First-principles data

## Ba3NiGe2O8 in P-3m1, #164
r2SCAN results
computed gap between filled and empty levels: 2.772 eV

## NiCu(001) surface in I41/amd, #141, 15.7 Å slab
HSE06 results
remark: doubtful: it includes the strain energy of another functional's geometry
surface energy: -0.29 J/m²

## rubidium hydrosulfide(11-20) surface in R3m, #160, 12.9 Å slab
r2SCAN results
ionization potential: 4.79 eV

## BiTeS2O in P4/nmm, neutral O vacancy, 40-atom cell
r2SCAN results
density of states within about 0.4 eV of the Fermi level: 0.179 states/eV per atom

## RbNaHgF6 in P312, #149, neutral F monovacancy, 27-atom host supercell, chemical potentials taken from the elemental phases
r2SCAN+D4 results
defect formation energy: 0.35 eV

## Hf5NbPd4Al6 in Amm2, #38
PET-OMAD-S (machine-learned potential) results
volume: 17.7 Å³ per atom

## SrCuNiF6(100) surface in C2, #5, 8.1 Å slab
r2SCAN+rVV10 results
ionization potential: 6.62 eV

## Sc4InN3 in P63/mmc, V substituting for Sc (3-fold site), 1 in 24
r2SCAN results
lattice constant a: 3.214 Å
lattice constant c: 25.03 Å
mean distance from the doped site to its 3 nearest neighbours: 2.041 Å
change in volume per atom: -1.299 %